clean Mo(110), surface Mo atom (bonded to 10 Mo, and to Ti and Br of the adsorbate; 0.1 Å below the adsorbate-free surface's top heavy atom; one of 2 alike) beside intact adsorbed TiBr4, at a coverage of 0.89/nm² by r²SCAN+rVV10 (remark: partly dissociated, with a bond stretched by over 18%; at best metastable, as a reacted form is lower) → shortest bond length Mo-Mo 2.59 Å, longest bond length Mo-Mo 3.21 Å, bond length Mo-Ti (to the adsorbate) 2.51 Å, bond length Mo-Br (to the adsorbate) 2.74 Å